Pt5Al in P-62m, (10-12) surface by r²SCAN => surface energy 1.68 J/m²
cubic CuZrSb(1 1 0) slab in F-43m by r²SCAN (remark: perhaps lowered by a distortion) => surface energy 0.47 J/m²
Li2CaMg2ON2 in R-3m, (10-14) surface by r2SCAN+rVV10 => surface energy 1.04 J/m²
CsInO2 in I-42d, (110) surface by r²SCAN => surface energy 0.80 J/m²
monoclinic In3Te2Se2(0 0 1) slab in C2/m by r2SCAN+rVV10 => surface energy 0.31 J/m²
Ga3AlSbAs3 in P3m1, (11-20) surface by r2SCAN+rVV10 => surface energy 0.69 J/m²
monoclinic Sr2Ba4C9(1 3 0) slab in C2/m by r2SCAN+rVV10 => surface energy 0.84 J/m²
triclinic Sr32Ge8N31Cl(0 1 0) slab in P1 by r²SCAN => surface energy 0.72 J/m²